{"formula": "Y3Sc2Sb3", "sg": "P63/mcm", "case": "La substituting for Y, 8.33% La", "xc": "OFR2", "D(E) averaged from about 0.4 eV below to about 0.4 eV above E_F [states/eV per atom]": 0.828}
{"formula": "NbVGe2Sb2", "sg": "P4mm", "case": "neutral Sb-on-V antisite, 24-atom cell", "xc": "PBEsol+DMFT", "long-time d-shell moment in the paramagnet (maximum over sites) [μ_B]": 0.396, "instantaneous d-shell moment (maximum over sites) [μ_B]": 1.953}
{"formula": "Zr2SeTe3", "sg": "P-3m1", "xc": "rVV10", "D(E) averaged from about 0.4 eV below to about 0.4 eV above E_F [states/eV per atom]": 0.297, "polycrystalline shear modulus in the Voigt-Reuss-Hill approximation [GPa]": 18.84, "modulus of elasticity (Hill average) [GPa]": 46.56, "C11 [GPa]": 72.95, "C12 [GPa]": 16.72, "C13 [GPa]": 13.76}
{"formula": "Sn2Si5Ge7", "sg": "I-4m2, tetragonal", "case": "substitutional Al on the Sn site, 1 of 4 replaced", "xc": "r2SCAN", "calculated widest gap in the density of states around E_F [eV]": 0.287, "calculated electronic gap between occupied and empty levels [eV]": 0.000}
{"formula": "(110) intermetallic BaCaZn surface", "sg": "P4/mmm, tetragonal", "case": "t_film = 10.9 Å", "xc": "PBEsol", "specific surface energy [J m-2]": 0.48}
{"formula": "SnGe3", "sg": "Pmm2", "case": "(110) surface, 7.1 Å film, hydrogen-capped", "xc": "HSE06", "remark": "doubtful: it includes the strain energy of another functional's geometry", "E_surf with the bulk solid and H2 molecules as reference states [J m-2]": 0.417}
{"formula": "niobium manganese sulfide NbMn2S6", "sg": "C2/m, monoclinic", "case": "two-dimensional structure, 1L", "xc": "r2SCAN+rVV10", "D(E) averaged from about 0.2 eV below to about 0.2 eV above E_F [states/eV per atom]": 0.311, "spin polarization P close to the Fermi level [%]": -69.33, "maximum local spin moment [μ_B]": 2.874}
{"formula": "Ti3Cu4Ge2", "sg": "P31m", "xc": "LDA", "D(E) averaged from about 0.4 eV below to about 0.4 eV above E_F [states/eV per atom]": 0.553}
{"formula": "zirconium titanium nitride ZrTi2N", "sg": "Cmmm, orthorhombic", "case": "neutral Zr vacancy, 36-atom supercell", "xc": "LDA", "D(E) averaged from about 0.4 eV below to about 0.4 eV above E_F [states/eV per atom]": 0.715}
{"formula": "intermetallic Au5AgGa", "sg": "P4/mmm, tetragonal", "case": "substitutional Li on the Ga site, 1 of 4 replaced", "xc": "r2SCAN+SOC", "remark": "doubtful: it includes the strain energy of another functional's geometry", "substitutional energy [eV]": -0.23}
{"formula": "(110) Ag3Br2Cl2 surface", "sg": "P-1, triclinic", "case": "t_film = 9.2 Å", "xc": "r2SCAN", "D(E) averaged from about 0.2 eV below to about 0.2 eV above E_F [states/eV per atom]": 0.363}
{"formula": "InGa5Sb3Bi2As", "sg": "Pmm2, orthorhombic", "xc": "r2SCAN", "mass per unit volume [g/cm3]": 6.140, "average nearest-neighbor distance [Å]": 2.626, "a [Å]": 4.379, "unit cell dimension b [Å]": 13.18, "length of lattice vector c [Å]": 6.191, "mean As–neighbor distance (4 nearest neighbors) [Å]": 2.527}
{"formula": "uranium tungsten nitride U3WN8", "sg": "Pm-3m, cubic", "xc": "r2SCAN", "harmonic average of the effective mass of holes over crystal directions [m_e]": 1.452}
{"formula": "intermetallic Zr6FeSn2", "sg": "P-62m, hexagonal", "xc": "LDA", "D(E) averaged from about 0.4 eV below to about 0.4 eV above E_F [states/eV per atom]": 1.065}
{"formula": "strontium calcium nickel fluoride SrCaNi4F12", "sg": "C2/m, monoclinic", "xc": "LDA+U", "total magnetic moment per atom [Bohr magnetons per atom]": 0.44}
{"formula": "Al6P5Sb", "sg": "C2", "xc": "HISS", "remark": "doubtful", "harmonic average of the effective mass of holes over crystal directions [m_e]": 0.349}